According to rev-vdW-DF2, a sheet of Hf2TiSe4Te2 in C2/m (2 layers) (remark: doubtful) has a work function of 5.15 eV.

According to r2SCAN meta-GGA, the (100) surface of Cu2InSn in Pmmn (4.1 Å film) has a surface energy of 0.92 J/m2.

At the RS-DDH level, a Li dopant on an In site in NbInO4 in P2/c (1 in 8) shows a calculated widest gap near the Fermi level of 2.974 eV, a calculated gap between filled and empty levels of 2.320 eV, a net spin moment of the cell of 2 μB and a largest spin moment on one atom of 0.810 μB.

At the vdW-DF level, the (110) surface of Au3InSb2 in I4/mmm (8.4 Å film) (remark: doubtful) shows a density of states within about 0.2 eV of the Fermi level of 0.413 states/eV per atom.